Calculated properties

CaIrNiP2 (I-4m2) by PBEsol+DMFT → calculated band gap 0.00 eV
scandium(III) sulfide (Fddd, orthorhombic), La incorporated on the Sc sublattice (LaSc) (site 2 of 2), 1 in every 16 substituted by r2SCAN meta-GGA → ΔE$_{sub}$ 0.07 eV
V$_{5}$Cr$_{3}$(110) (P4/mmm, tetragonal), d$_{slab}$ = 4.1 Å by DFT (PBEsol) (remark: doubtful) → density of states N(E) averaged over approximately E$_{F}$ ± 0.2 eV 1.706 states/eV per atom
Cd5S3Se2 (Imm2) by HSE06 hybrid DFT → lattice constant a 4.233 angstrom, cell parameter along the b axis 21.20 angstrom, lattice constant c 5.980 angstrom, crystal density 5.052 g/cm^3, ⟨d$_{NN}$⟩ 2.570 angstrom, minimum distance between any two atoms 2.545 angstrom
FeCo$_{4}$Ni$_{2}$(11$\bar{2}$0) (R3m, rhombohedral), d$_{slab}$ = 4.9 Å by MACE-MPA-0 (machine-learned potential) → surface formation energy 2.42 J/m^2
CaIr2SiGe (P4/nmm), (100) surface, 6.2 Å film by HSE06 hybrid DFT → calculated band gap 0.00 eV
BaAuP (P6$_{3}$/mmc, hexagonal) by DFT-LDA → density of states N(E) averaged over approximately E$_{F}$ ± 0.4 eV 0.197 states/eV per atom
Ru$_{2}$RhCo$_{4}$ (Cm, monoclinic) by DFT (PBEsol) → lattice constant a 4.467 angstrom, cell parameter along the b axis 2.580 angstrom, lattice constant c 14.45 angstrom, crystal density 10.84 g/cm^3, ⟨d$_{NN}$⟩ 2.482 angstrom, mean interatomic distance between rhodium and its 12 nearest neighbouring atoms 2.603 angstrom